Calculated properties

Mg3ZnO4 (Imm2), -1% uniaxial strain along [100] by rSCAN -> effective mass of electrons 0.33 m_0